Computed values

r2SCAN predicts that ScAl7As (P4/nmm) (no spin) has a volume of 17.5 Å³ per atom.
r²SCANh predicts that Ba4Zr3TiO12 (I4mm) has an ion-clamped dielectric constant of 4.52, a minimum optical phonon frequency at q = 0 of -58 cm-1 and an ω_max(Γ) with LO–TO splitting of 804 cm-1.